When wurtzite InAs is calculated with BLYP (remark: doubtful), the elastic stiffness coefficient c44 is 19.26 GPa, the ν_VRH is 0.256, the theoretical Vickers hardness (H_v, empirical model) is 3.361 GPa, the longitudinal sound velocity v_l (polycrystalline) is 3.705 km/s, the transverse wave speed c_T in a polycrystalline solid is 2.122 km/s and the Θ_D (elastic) is 221.4 K. In the lab, InAs (F-43m) shows a Poisson's ratio of 0.3, a longitudinal speed of sound of 4.35 km/s and a transverse speed of sound of 2.35 km/s. In the lab, InAs (sphalerite, F-43m) shows a Vickers hardness of 3.3 GPa. In the lab, InAs (zincblende, F-43m) shows a Debye temperature of 251 K (calorimetric, low-temperature limit).
We ran MACE-MPA-0 (machine-learned potential) on Zr₂HfN₃ (P3̄m1) (on the lattice of Zr2TiN3) and found that its elastic stiffness coefficient c44 is 199.6 GPa, its ν_VRH is 0.313, its longitudinal sound velocity v_l (polycrystalline) is 7.642 km/s, its transverse wave speed c_T in a polycrystalline solid is 3.989 km/s and its Θ_D (elastic) is 591.1 K.
When B2 MgAu is calculated with DFT (PBE), the elastic stiffness coefficient c44 is 53.47 GPa, the ν_VRH is 0.312, the longitudinal sound velocity v_l (polycrystalline) is 3.589 km/s, the transverse wave speed c_T in a polycrystalline solid is 1.874 km/s and the Θ_D (elastic) is 237.0 K.
We ran DFT (LDA) on BiSb (R3m) and found that its elastic stiffness coefficient c44 is 27.15 GPa.
We ran MACE-MPA-0 (machine-learned potential) on Cs₂K₃AgO₂Te (P4̄m2) and found that its elastic stiffness coefficient c44 is 8.25 GPa, its ν_VRH is 0.293, its longitudinal sound velocity v_l (polycrystalline) is 3.147 km/s, its transverse wave speed c_T in a polycrystalline solid is 1.704 km/s and its Θ_D (elastic) is 172.9 K.
We ran MACE-MPA-0 (machine-learned potential) on Cs₂ClI (R3̄m) and found that its elastic stiffness coefficient c44 is 4.70 GPa, its ν_VRH is 0.335, its longitudinal sound velocity v_l (polycrystalline) is 1.804 km/s, its transverse wave speed c_T in a polycrystalline solid is 0.899 km/s and its Θ_D (elastic) is 80.90 K.
When MgLiSn (F4̄3m) is calculated with DFT (PBE), the elastic stiffness coefficient c44 is 14.44 GPa, the ν_VRH is 0.330, the longitudinal sound velocity v_l (polycrystalline) is 3.691 km/s, the transverse wave speed c_T in a polycrystalline solid is 1.859 km/s and the Θ_D (elastic) is 220.6 K.
We ran PET-OMat-S (machine-learned potential) on MgNi₄S₆ (R3̄) and found that its elastic stiffness coefficient c44 is 25.75 GPa, its ν_VRH is 0.370, its longitudinal sound velocity v_l (polycrystalline) is 5.602 km/s, its transverse wave speed c_T in a polycrystalline solid is 2.543 km/s and its Θ_D (elastic) is 347.6 K.